DFT results

r2SCAN ΔSCF on HSE06 geometries gives an added S atom (bonded to 1 Si at 2.03 Å; 1.8 Å into the amorphous SiO2 from the Si0.75Ge0.25/SiO2 interface at the channel's lower face) at a Si dangling bond (backed by two Ge and one O) with added S (charge -1; 0.9 Å into the amorphous SiO2 from the Si0.75Ge0.25/SiO2 interface at the channel's lower face) in a stack of Si0.75Ge0.25(001) channel strained to Si with HfO2/SiO2 as gate dielectric (remark: atoms' shifts narrowly missed their lab check; one small model of the interface; the alloy is an ordered stand-in) a S 2p3/2 BE referenced to the Si0.75Ge0.25 VBM (calibrated to a single experimental peak) of 160.01 eV.
HSE06 ΔSCF on r2SCAN+rVV10 geometries predicts that a surface S atom (bonded to Ge, and to Al of the adsorbate; 0.1 Å below the adsorbate-free surface's top heavy atom) beside the adsorbed product of the step S-H* + AlMe3 → S-AlMe2* + CH4 on Ge(100)-(2×1):H,SH with one of each on every dimer and all SH along the same edge of the row (surface coverage 0.78 nm⁻²) (remark: its lab check passed, but had no case like this; the product may have lower forms) has a S 2p3/2 binding energy (referenced to the vacuum level of the adsorbate-free surface, calibrated to one measured line) of 165.98 eV.
RPBE ΔSCF on r2SCAN+rVV10 geometries gives an S atom (bonded to O and 2 Cl) of intact adsorbed SOCl2 on Ru(0001), with a quarter layer of O in hcp hollows (2×2) (coverage 0.99 per nm²) (remark: at best metastable, as a reacted form is lower) a S 2p3/2 BE (vs. E_F, one-point calibration to experiment) of 165.53 eV.
r2SCAN ΔSCF on HSE06 geometries gives an added S atom (bonded to 1 O at 1.71 Å, 1 In at 2.43 Å, 1 Zn at 2.57 Å and 1 Ga at 2.65 Å; 0.7 Å into the amorphous InGaZnO4 from the interface) at an O vacancy with added S (charge +2; 0.7 Å into the amorphous InGaZnO4 from the interface) in a stack of amorphous Al2O3/amorphous InGaZnO4 heterostructure (remark: atoms' shifts narrowly missed their lab check; one small model of the interface; includes a wider rearrangement of the stack; atoms move off their sites) a S 2p3/2 photoelectron binding energy E_b (from the a-InGaZnO4 valence-band top, scale anchored to one experimental line) of 162.12 eV.
PBEsol ΔSCF on r2SCAN+rVV10 geometries predicts that an S atom (in Cl2S, which has no bond to the surface; bonded to 2 Cl) of reacted SOCl2 (split into Cl2S (with no bond to the surface) and O (on Si)) on Si(100)-(2×1):H,OH with one of each on every dimer and all OH along the same edge of the row (surface coverage 0.85 nm⁻²) (remark: its lab check passed, but had no case like this; the surface is metastable, as it has a lower form; other products may be lower; less sure, as electrons probably drifted into a level that the hole pulls down; a charge-transfer final state, so the main line may lie higher) has a S 2p3/2 binding energy (referenced to the vacuum level of the adsorbate-free surface, calibrated to one measured line) of 168.71 eV.
PBEsol ΔSCF on r2SCAN+rVV10 geometries gives an S atom (in SH; bonded to H, and to Sn of the surface; accepting 2 H bonds from O, donating an H bond to O) of the adsorbed product of the step OH* + H2S → SH* + H2O on rutile SnO2(110) hydroxylated to 4.7 terminal OH and 4.7 bridging OH per nm² (surface coverage 0.78 nm⁻²) (remark: its lab check passed, but had no case like this; the product may have lower forms) a S 2p3/2 binding energy (referenced to the vacuum level of the adsorbate-free surface, calibrated to one measured line) of 167.32 eV.
r2SCAN ΔSCF on r2SCAN+rVV10 geometries gives an S atom (bonded to 4 Mo of the surface) of reacted SF4 (split into S (on Mo) and 4 × F (on Mo)) on pristine molybdenum (110) substrate (surface coverage 0.89 nm⁻²) (remark: its lab check passed, but had no case like this; other products may be lower) a S 2p3/2 BE (vs. E_F, one-point calibration to experiment) of 161.57 eV.
PBEsol ΔSCF on r2SCAN+rVV10 geometries gives an S atom (in C2H5S; bonded to C, and to 2 Y of the surface) of reacted EtSH (split into C2H5S (on Y) and H (on O)) on hydroxyl-terminated bixbyite Y2O3(111) with 3.1 bridging OH groups per square nanometer (surface coverage 0.52 nm⁻²) (remark: its lab check passed, but had no case like this; other products may be lower) a S 2p3/2 binding energy (referenced to the vacuum level of the adsorbate-free surface, calibrated to one measured line) of 165.44 eV.
HSE06 ΔSCF on r2SCAN+rVV10 geometries gives an S atom (bonded to H and C, and to Ti of the surface) of intact adsorbed MeSH on hydroxylated anatase TiO2(001) surface (4.7 terminal OH/nm²) (surface coverage 0.78 nm⁻²) (remark: its lab check passed, but had no case like this; the real surface's full reconstruction is left out) a S 2p3/2 binding energy (referenced to the vacuum level of the adsorbate-free surface, calibrated to one measured line) of 169.31 eV.
HSE06 ΔSCF on r2SCAN+rVV10 geometries predicts that an S atom (bonded to 2 H, and to Zr of the surface; donating an H bond to O) of intact adsorbed H2S on hydroxylated monoclinic ZrO2 (-111) facet with 4.5 μ-OH groups per nm² (surface coverage 0.75 nm⁻²) (remark: its lab check passed, but had no case like this; at best metastable, as a reacted form is lower) has a S 2p3/2 binding energy (referenced to the vacuum level of the adsorbate-free surface, calibrated to one measured line) of 168.76 eV.
r2SCAN ΔSCF on r2SCAN+rVV10 geometries gives a surface S atom (bonded to 2 H; donating an H bond to S; 1.9 Å above the adsorbate-free surface's top heavy atom) beside reacted HCl (split into Cl (on Zn) and H (on S)) on zinc-blende ZnS(110) with a monolayer of H2S (one per top-layer Zn) that is one-third dissociated to SH and H (surface coverage 0.82 nm⁻²) (remark: its lab check passed, but had no case like this; the surface is metastable, as it has a lower form; other products may be lower) a S 2p3/2 binding energy (referenced to the vacuum level of the adsorbate-free surface, calibrated to one measured line) of 168.00 eV, a S 2p3/2 relative binding energy (substrate line set to zero) of 1.63 eV, an initial-state contribution to the S 2p3/2 core-level shift relative to the substrate peak of -0.05 eV and a S 2p3/2 final-state shift vs. the substrate line of 1.68 eV.